First-principles data

Calculations on CsRbLiInH$_6$ (P3m1) (biaxial ε$_∥$ = -1.6%, (0001) plane) with PET-MAD-S 1.6 (machine-learned potential) yield a mean atomic volume of 17 Å^3/atom. Calculations on AgAuBr$_2$Cl$_2$ (P$\bar{1}$) with r2SCAN+D3(BJ) yield a minimum optical phonon frequency ω$_{min}$ at the Γ point (imaginary modes negative) of 26.63 cm⁻¹. With PBEsol, we obtain for Rb$_2$Ag$_2$SeTe (P$\bar{6}$m2) (ε$_{biax}$ = -3% in the (10$\bar{1}$0) plane, all other strains zero) a total energy per atom referenced to zero strain of 12.27 meV per atom and a ⟨σ$_∥$⟩ (tension positive) of -2.246 GPa. With PBEsol, we obtain for SrGaAlTe4 (P4/nbm) (on the lattice of BaGaAlTe4) (remark: without LO-TO splitting) a highest optical phonon frequency at Γ of 314 cm⁻¹.